At the HSE06 level, Ba1 Cu1 In1 Sn1 (#160) shows a density of electronic states g(E) within roughly 0.2 eV on either side of the Fermi level of 0.401 states/eV per atom and a ⟨v_F⟩ of 4.470 10⁵ m/s.

According to r2SCAN+rVV10, Sc2RuNi (P4/mmm) has a density of electronic states g(E) within roughly 0.2 eV on either side of the Fermi level of 0.367 states/eV per atom and a ⟨v_F⟩ of 4.666 10⁵ m/s.

According to LDA, Cu2 In1 Ni1 (#123) has a density of electronic states g(E) within roughly 0.2 eV on either side of the Fermi level of 0.480 states/eV per atom and a ⟨v_F⟩ of 6.032 10⁵ m/s.

According to HSE06, Mg1 Pd1 Pt6 (#225) has a longitudinal sound speed in the polycrystalline material of 4.220 km/s, a polycrystalline transverse sound velocity of 1.943 km/s and a Debye temperature from elastic constants of 264.0 K.

At the PET-OMat-S (machine-learned potential) level, Ag4 S3 Te1 Ti1 (#8) shows a Voigt–Reuss–Hill shear modulus of 14.37 GPa, a VRH Young's modulus of 38.41 GPa, a frequency of the highest optical mode at Γ in the computed cell of 376.4 cm⁻¹, an Ag4TiTe4–Ag4TiS4 mixing energy (I-42m endmembers as reference) of 3.996 meV atom⁻¹, a Poisson's ratio from the Hill-averaged bulk and shear moduli of 0.336 and a longitudinal sound speed in the polycrystalline material of 3.305 km/s.

At the r2SCAN level, Cd2Si2P3As (C2) shows a heat of formation of -0.26 eV atom⁻¹.

At the WC level, Ga2 S1 Te2 (#9) (remark: doubtful: it includes the strain energy of another functional's geometry) shows a Ga2S3–Ga2Te3 mixing energy (I41md endmembers as reference) of -23.27 meV atom⁻¹.

According to HSE06, hcp Ag (shear strain of +6.75% between the [0001] and [11-20] directions) has a density of electronic states g(E) within roughly 0.2 eV on either side of the Fermi level of 0.252 states/eV per atom, a ⟨v_F⟩ of 14.63 10⁵ m/s, an E(ε) − E(0) of 5.364 meV atom⁻¹ and a shear stress component of 1.662 GPa.

According to HSE06, Mo2 Ta1 (#123) (remark: doubtful: it includes the strain energy of another functional's geometry) has a heat of formation of -0.17 eV atom⁻¹.

According to r2SCAN, CaYNi2 (P4/mmm) has a V/N of 19.6 Å³/atom.

At the LDA+U level, Eu1 I1 La2 O4 (#123) (remark: doubtful) shows a harmonic mean of the directional hole effective masses of 2.775 m_e.

At the r2SCAN+D3(BJ) level, S3 Se1 Te2 Ti3 (#157) shows a V/N of 22.4 Å³/atom.